Relaxed structures from a DFT study of O on C's site next to Ti on Si's site in SiC (P63mc); 4H polytype, on the C site with 4 Si at 1.88 to 1.90 Å and the Si site with 4 C at 1.88 to 1.89 Å

They can include metastable forms, forms that only their symmetry keeps from distorting, and reference structures, such as a clean host or a free molecule. Many lattices were held, and may come from another functional. Learned potentials proposed many of the starting structures, and made any amorphous part.

A supercell with the defect (79 C, 1 O, 79 Si and 1 Ti atoms, charge +2), relaxed in r2SCAN:
160
Lattice="-6.1558 10.6622 0 7.6948 -2.6655 -10.0772 -12.3116 -5.3311 0" pbc="T T T"
Si -3.083 -5.332 -10.075
Si -0.021 -5.32 -10.062
Si -4.62 -2.671 -10.075
Si -1.54 -2.667 -10.072
Si 1.54 -2.656 -10.075
Si 7.689 -2.662 -10.073
Si 4.625 -2.639 -10.073
Si -6.185 -0.028 -10.067
Si -3.079 -0.026 -10.061
Si 0.011 -0.005 -10.074
Si 3.08 -0.002 -10.075
Si -1.399 2.629 -10.053
Si -7.731 2.652 -10.067
Si 1.566 2.659 -10.074
Si 4.615 2.653 -10.074
Si 0.025 5.345 -10.068
Si 3.076 5.327 -10.075
Si -3.04 5.468 -10.053
C -6.156 -5.331 -8.185
C -3.079 -5.331 -8.185
C -7.697 -2.669 -8.185
C -4.618 -2.667 -8.185
C -1.539 -2.665 -8.187
C 1.537 -2.669 -8.193
C 4.617 -2.664 -8.187
C -9.235 -0.001 -8.188
C -6.161 -0.006 -8.185
C -3.078 -0.005 -8.185
C -0.003 0 -8.192
C 3.078 -0.003 -8.186
C -10.775 2.667 -8.185
C -7.703 2.664 -8.185
C -4.623 2.663 -8.159
C -1.555 2.679 -8.214
C 1.539 2.666 -8.191
C -6.16 5.334 -8.185
C -3.075 5.312 -8.213
C 0.004 5.334 -8.19
Si -4.62 -6.219 -7.557
Si -6.158 -3.556 -7.557
Si -3.079 -3.554 -7.56
Si -0.005 -3.551 -7.553
Si -7.701 -0.894 -7.554
Si -4.623 -0.894 -7.556
Si -1.539 -0.893 -7.554
Si 1.54 -0.888 -7.557
Si 4.62 -0.883 -7.551
Si -9.241 1.774 -7.554
Si -6.174 1.767 -7.557
Si -3.083 1.764 -7.556
Si 0.011 1.771 -7.557
Si 3.079 1.774 -7.554
Si -7.702 4.44 -7.556
Si -4.631 4.445 -7.557
Si 1.543 4.443 -7.554
Si -1.526 4.451 -7.555
Si -3.079 7.121 -7.558
Si 0.002 7.112 -7.553
C -9.236 -3.555 -5.662
C -6.155 -3.553 -5.652
C -3.075 -3.551 -5.662
C -10.774 -0.888 -5.663
C -7.697 -0.889 -5.661
C -4.617 -0.884 -5.66
C -1.538 -0.888 -5.664
C 1.538 -0.889 -5.666
C -12.312 1.777 -5.662
C -9.235 1.776 -5.661
C -6.159 1.776 -5.662
C -3.074 1.778 -5.668
C -0.005 1.78 -5.67
C -10.771 4.444 -5.653
C -7.692 4.442 -5.66
C -4.614 4.446 -5.668
C -1.54 4.443 -5.67
C -6.155 7.109 -5.663
C -3.078 7.105 -5.67
C -7.689 -6.217 -5.646
Si -4.613 -2.658 -5.06
Si -9.225 5.333 -5.06
Si -6.149 -5.327 -5.04
Si -7.7 -2.663 -5.044
Si -1.533 -2.662 -5.045
Si -12.309 0 -5.038
Si -9.235 -0.001 -5.039
Si -6.16 0 -5.041
Si -3.074 0.002 -5.043
Si 0 0.001 -5.042
Si 3.074 0.001 -5.04
Si -10.771 2.66 -5.043
Si -7.696 2.663 -5.04
Si -4.617 2.665 -5.045
Si -1.539 2.668 -5.039
Si 1.539 2.668 -5.04
Si -6.151 5.333 -5.043
Si -3.076 5.331 -5.04
Si -4.617 7.997 -5.041
Si -1.538 7.993 -5.042
C -9.235 -5.334 -3.152
C -10.773 -2.666 -3.15
C -7.695 -2.662 -3.152
C -9.234 -0.001 -3.151
C -3.075 0.006 -3.154
C 0.002 0.002 -3.154
C -13.854 2.663 -3.154
C -10.768 2.662 -3.152
C -4.616 2.665 -3.156
C -1.538 2.668 -3.153
C -6.148 5.329 -3.154
C -3.076 5.329 -3.154
C -7.687 8 -3.152
C -4.613 7.995 -3.153
C -4.606 -2.653 -3.143
C -12.312 0 -3.15
C -6.155 -0.001 -3.149
C -7.694 2.666 -3.149
C -12.29 5.342 -3.075
C -9.217 5.334 -3.142
Si -10.726 6.246 -2.66
Si -10.776 -4.441 -2.518
Si -7.726 -4.426 -2.525
Si -12.311 -1.777 -2.519
Si -9.239 -1.774 -2.52
Si -6.163 -1.772 -2.533
Si -3.054 -1.759 -2.533
Si -13.851 0.882 -2.518
Si -10.771 0.88 -2.519
Si -7.697 0.886 -2.524
Si -4.615 0.891 -2.524
Si -1.533 0.894 -2.523
Si -12.312 3.516 -2.525
Si -9.232 3.543 -2.532
Si -15.391 3.551 -2.519
Si -6.15 3.552 -2.524
Si -3.076 3.553 -2.521
Si -7.666 6.229 -2.533
Si -4.608 6.219 -2.522
Si -6.145 8.891 -2.523
O -10.58 6.331 -0.698
C -10.787 -4.443 -0.623
C -12.311 -1.778 -0.624
C -9.237 -1.77 -0.624
C -6.146 -1.81 -0.633
C -13.859 0.872 -0.622
C -10.767 0.88 -0.623
C -7.697 0.886 -0.628
C -4.617 0.884 -0.627
C -1.538 0.892 -0.626
C -15.395 3.549 -0.625
C -12.324 3.457 -0.645
C -3.08 3.548 -0.625
C -9.255 3.577 -0.632
C -6.156 3.553 -0.626
C -7.674 6.233 -0.634
C -4.612 6.218 -0.627
C -13.937 6.254 -0.643
C -9.211 8.894 -0.634
C -6.15 8.889 -0.626
Ti -12.272 5.351 -0.09
Si -13.85 -2.663 0.001
